Compound; Space group; Case; Theory; Remark; Result; experiment
Pb2HfSnO6; P4/mmm; -; PBE; -; "lattice constant a 4.156 Å; lattice constant c 8.232 Å; density 9.433 g/cm³; mean distance to the nearest neighbour 2.230 Å; shortest distance from O to its first shell of neighbours 2.035 Å; longest distance from O to its first shell of neighbours 2.081 Å"; -
CdMnSeTe; P3m1; -; PBEsol; doubtful: it includes the strain energy of another functional's geometry; formation energy -0.2 eV/atom; -
In3AlO6; R3; -0.8% uniaxial strain along [0001]; HSE06@PBE; -; theoretical smallest direct gap 3.228 eV; -
CoPSe₃; R-3; -; r²SCAN+rVV10; -; volume 20 Å³/atom; -
Fe₅Co₄Mn; P4/mmm; -; PBEsol; -; volume 11 Å³/atom; -
K₂LiAs; P6₃/mmc; -; PET-MAD-S 1.6 (machine-learned potential); -; lowest optical phonon at the zone centre (negative if imaginary) 55.37 cm⁻¹; -
SnSiS₄; I-4; -; PBEsol; -; bulk modulus 19 GPa; -
LuCrB₄; Pbam; -; PBE; -; theoretical gap between filled and empty bands at the mesh's k-points, which can be wider than the band gap (0 if under 0.1 eV) 0.15 eV; -
Sc₄In₃AlN₈; Pm; -; MACE-MPA-0 (machine-learned potential); -; lowest optical phonon at the zone centre (negative if imaginary) 90.92 cm⁻¹; -
LaScSi2O7; C2; -; PBE; -; electron effective mass 2.48 m_e; -
SnTe₂ (tin ditelluride); Fd-3m; +3% biaxial strain in the (001) plane; PBE; -; density of states within about 0.4 eV of the Fermi level 0.622 states/eV per atom; -
FeSi-type RuSi; P213; -; MACE-MPA-0 (machine-learned potential); -; volume 13 Å³/atom; -
TaWO₄; Cmmm; -; PBE; without LO-TO splitting; highest zone-center phonon 684 cm-1; -
Ge₃Si₃N₈; Pm; -1.5% biaxial strain in the (001) plane; PBEsol; -; theoretical band gap 3.4 eV; -
SnSi₃O₈; C2; -; PBEsol; -; theoretical smallest direct gap 3.376 eV; -
MnZnAsBr; P3m1; at 4 GPa; PBEsol; -; "lattice constant a 3.665 Å; lattice constant c 6.381 Å; density 6.154 g/cm³; mean distance to the nearest neighbour 2.553 Å; mean distance from the Zn site to its 7 nearest neighbours 2.687 Å"; -
NaCrS₂ (sodium chromium disulfide); C2/m; -; r²SCAN; -; theoretical band gap 1.6 eV; -
B₄N₃P; Cm; -; PET-OMat-S (machine-learned potential); -; volume 7 Å³/atom; -
ScAl₃N₄; Cm; -; r²SCAN; doubtful; electron effective mass 0.35 m_e; -
RbFeTi₃O₈; Cm; -; PBE+U; -; largest spin moment on one atom 4.280 μB; -
La₃Mg; Pm-3m; -; PBEsol; -; "mean Fermi velocity 3.728 10⁵ m/s; shear modulus (Hill average) 20.39 GPa; Young's modulus (Hill average) 50.86 GPa; elastic constant C11 54.05 GPa; elastic constant C12 23.30 GPa; elastic constant C44 24.63 GPa"; -
zinc-blende ZnS; F-43m; +2% uniaxial strain along [111], other dimensions held; LDA; -; theoretical band gap 2.0 eV; unstrained ZnS (cubic, F-43m): band gap 3.8 eV (single crystal)
Ti₃MoSi₃Ge; Pm; -; PET-MAD-S 1.6 (machine-learned potential); -; "shear modulus (Hill average) 66.90 GPa; Young's modulus (Hill average) 172.6 GPa"; -
MoTaS₂Se₂; P3m1; -; PBE+D3(BJ); -; formation energy -0.9 eV/atom; -
La2ReO5; P4/n; -; MACE-MPA-0 (machine-learned potential); -; formation energy -3.0 eV/atom; -
RuCoNi₂Si₈; P4mm; +1% biaxial strain in the (001) plane; PET-OMat-S (machine-learned potential); -; "energy relative to the unstrained cell 0.947 meV/atom; mean in-plane stress, positive in tension 1.126 GPa"; -
ZrMoSe₄; P-6m2; -; r²SCAN; doubtful; density of states within about 0.2 eV of the Fermi level 0.150 states/eV per atom; -
YCr₂CdO₆; Pm; -; PBE+U; -; largest spin moment on one atom 2.900 μB; -
Sn₃Ge₃Si₂; Pmm2; +1% uniaxial strain along [010]; PBEsol; -; volume 26 Å³/atom; -
NbMoV₂O₈; Pmmm; -; WC; -; "density of states within about 0.4 eV of the Fermi level 0.556 states/eV per atom; spin polarisation near the Fermi level 51.56 %; largest spin moment on one atom 1.457 μB"; -
TaNb₃P₄; R-3m; -; MACE-MPA-0 (machine-learned potential); -; volume 15 Å³/atom; -
MgZnSSe; P3m1; -; PBE0@PBE; -; theoretical band gap 3.4 eV; -